With r²SCAN, we obtain for the Pd-Cu-In compound Pd6CuIn in P4/mmm, no. 123 a Pd 4d contribution to N(EF) in states per eV per Pd atom of 1.02, a Cu 3d contribution to N(EF) in states per eV per Cu atom of 0.22, an In 5s contribution to N(EF) in states per eV per In atom of 0.11 and an In 5p contribution to N(EF) in states per eV per In atom of 0.19. With r²SCAN, we obtain for the Co-Au-Zn compound Co2AuZn3 in Cmmm, no. 65 a Co 3d contribution to N(EF) in states per eV per Co atom of 0.28, an Au 5d contribution to N(EF) in states per eV per Au atom of 0.053 and a Zn 3d contribution to N(EF) in states per eV per Zn atom of 0.005. With r²SCAN, we obtain for the Hf-Ni-Ga compound HfNiGa4 in Cmcm, no. 63 a Hf 5d contribution to N(EF) in states per eV per Hf atom of 0.69, a Ni 3d contribution to N(EF) in states per eV per Ni atom of 0.36, a Ga 4s contribution to N(EF) in states per eV per Ga atom of 0.064 and a Ga 4p contribution to N(EF) in states per eV per Ga atom of 0.13. With r²SCAN, we obtain for the La-Ni-Sn compound La3Ni2Sn4 in C2/m, no. 12 a La 5d contribution to N(EF) in states per eV per La atom of 0.79, a La 4f contribution to N(EF) in states per eV per La atom of 0.067, a Ni 3d contribution to N(EF) in states per eV per Ni atom of 0.90, a Sn 5s contribution to N(EF) in states per eV per Sn atom of 0.021 and a Sn 5p contribution to N(EF) in states per eV per Sn atom of 0.36. Calculations on the palladium iridium fluoride PdIr2F9 in P321, no. 150 with r²SCAN yield a Pd 4d contribution to N(EF) in states per eV per Pd atom of 0.24, an Ir 5d contribution to N(EF) in states per eV per Ir atom of 1.44 and a F 2p contribution to N(EF) in states per eV per F atom of 0.13. Calculations on alpha-Si4Zr5 with r²SCAN yield a Zr 4d contribution to N(EF) in states per eV per Zr atom of 0.78 and a Si 3p contribution to N(EF) in states per eV per Si atom of 0.11. Calculations on the Sc-Zr-Cu-Zn compound ScZrCuZn in F-43m, no. 216 with r²SCAN yield a Sc 3d contribution to N(EF) in states per eV per Sc atom of 0.90, a Zr 4d contribution to N(EF) in states per eV per Zr atom of 1.05, a Cu 3d contribution to N(EF) in states per eV per Cu atom of 0.15 and a Zn 3d contribution to N(EF) in states per eV per Zn atom of 0.014. Calculations on LaMg11Al in C2/m with r²SCAN yield a La 5d contribution to N(EF) in states per eV per La atom of 1.08, a La 4f contribution to N(EF) in states per eV per La atom of 0.096 and an Al 3p contribution to N(EF) in states per eV per Al atom of 0.42. With r2SCAN+U, we obtain for the magnesium nickel rhodium oxide MgNiRhO4 in Imma, no. 74 a Ni 3d contribution to N(EF) in states per eV per Ni atom of 0.17, a Rh 4d contribution to N(EF) in states per eV per Rh atom of 1.53 and an O 2p contribution to N(EF) in states per eV per O atom of 0.28. Calculations on the Ru-Rh-Al compound Ru5RhAl6 in Cmmm, no. 65 with r²SCAN yield a Ru 4d contribution to N(EF) in states per eV per Ru atom of 1.29, a Rh 4d contribution to N(EF) in states per eV per Rh atom of 0.47 and an Al 3p contribution to N(EF) in states per eV per Al atom of 0.15. Calculations on the Sr-Ca-Au-Sn compound SrCaAuSn in F-43m, no. 216 with r²SCAN yield a Sr 4d contribution to N(EF) in states per eV per Sr atom of 0.37, a Ca 3d contribution to N(EF) in states per eV per Ca atom of 0.34, an Au 5d contribution to N(EF) in states per eV per Au atom of 0.11, a Sn 5s contribution to N(EF) in states per eV per Sn atom of 0.014 and a Sn 5p contribution to N(EF) in states per eV per Sn atom of 1.11. Calculations on ordered Sr0.5Ca0.5Zn in Fm-3m, no. 225 with r²SCAN yield a Sr 4d contribution to N(EF) in states per eV per Sr atom of 0.91, a Ca 3d contribution to N(EF) in states per eV per Ca atom of 0.59 and a Zn 3d contribution to N(EF) in states per eV per Zn atom of 0.005. Calculations on the Ga-Al-Sn compound Ga2Al2Sn in P4/mbm, no. 127 with r²SCAN yield a Ga 4s contribution to N(EF) in states per eV per Ga atom of 0.088, a Ga 4p contribution to N(EF) in states per eV per Ga atom of 0.22, an Al 3p contribution to N(EF) in states per eV per Al atom of 0.20, a Sn 5s contribution to N(EF) in states per eV per Sn atom of 0.063 and a Sn 5p contribution to N(EF) in states per eV per Sn atom of 0.35. With r²SCAN, we obtain for the La-Ni-Rh-Pt compound La3NiRh6Pt2 in R-3m, no. 166 a La 5d contribution to N(EF) in states per eV per La atom of 0.19, a La 4f contribution to N(EF) in states per eV per La atom of 0.043, a Ni 3d contribution to N(EF) in states per eV per Ni atom of 0.57, a Rh 4d contribution to N(EF) in states per eV per Rh atom of 0.63 and a Pt 5d contribution to N(EF) in states per eV per Pt atom of 0.35. With r²SCAN, we obtain for the Nb-Ga-Sn compound Nb12GaSn3 in Pmmm, no. 47 a Nb 4d contribution to N(EF) in states per eV per Nb atom of 1.65, a Ga 4s contribution to N(EF) in states per eV per Ga atom of 0.047, a Ga 4p contribution to N(EF) in states per eV per Ga atom of 0.52, a Sn 5s contribution to N(EF) in states per eV per Sn atom of 0.036 and a Sn 5p contribution to N(EF) in states per eV per Sn atom of 0.39. With r²SCAN, we obtain for the Ca-Pd-In compound Ca2Pd5In in I4/mmm, no. 139 a Ca 3d contribution to N(EF) in states per eV per Ca atom of 0.11, a Pd 4d contribution to N(EF) in states per eV per Pd atom of 0.12, an In 5s contribution to N(EF) in states per eV per In atom of 0.027 and an In 5p contribution to N(EF) in states per eV per In atom of 0.50.